According to DD-r²SCAN, Ga on Zn's site next to a vacancy of Zn in InGaZnO4 (P2/m) (with its cations ordered, net spin 1 μB at charge +2 and 0 μB at charge +1) (remark: one charge is never the lowest (negative U); such values missed their lab check) has a vertical luminescence energy for conduction-band electron capture, initial defect charge +2 of 0.83 eV, a vertical photoionisation energy for electron release from charge state +1 of 3.93 eV, a vertical emission energy for radiative hole capture at charge state +1 of 0.16 eV and a vertical absorption energy for exciting a valence band electron to the defect at charge +2 of 3.25 eV.
At the DD-r²SCAN level, Sb on Ga's site in zinc-blende GaAs (F-43m) (net spin 0 μB at charge +2 and 1 μB at charge +1) (remark: such values missed their lab check) shows a vertical luminescence energy for conduction-band electron capture, initial defect charge +2 of 0.46 eV, a vertical photoionisation energy for electron release from charge state +1 of 0.82 eV, a vertical emission energy for radiative hole capture at charge state +1 of 0.53 eV and a vertical absorption energy for exciting a valence band electron to the defect at charge +2 of 0.89 eV.
At the DD-r²SCAN level, the point defect C_O in hexagonal La2O3 (P-3m1) (net spin 0 μB at charge +4 and 1 μB at charge +3, in a metastable form at charge +3) (remark: it has rearranged away from the named sites; one charge is never the lowest (negative U); the host also self-traps holes; such values missed their lab check) shows a vertical emission energy for radiative hole capture at charge state +3 of 2.11 eV and a vertical absorption energy for exciting a valence band electron to the defect at charge +4 of 4.98 eV.
At the DFT-HSE06 level, Ir on Ti's site in rutile TiO2 (P42/mnm) (net spin 3 μB at charge +2 and 2 μB at charge +1) (remark: depends on the cell's size; the host also self-traps holes; such energies were too low in their lab check) shows a vertical emission energy for radiative hole capture at charge state +1 of 0.20 eV and a vertical absorption energy for exciting a valence band electron to the defect at charge +2 of 1.88 eV.
According to DD-r²SCAN, the (Al_Si + Ni_i) complex in Si (net spin 1 μB at charge 0 and 0 μB at charge -1) (remark: such values missed their lab check) has a vertical luminescence energy for conduction-band electron capture, initial defect charge 0 of 0.42 eV, a vertical photoionisation energy for electron release from charge state -1 of 0.63 eV, a vertical emission energy for radiative hole capture at charge state -1 of 0.52 eV and a vertical absorption energy for exciting a valence band electron to the defect at charge 0 of 0.73 eV.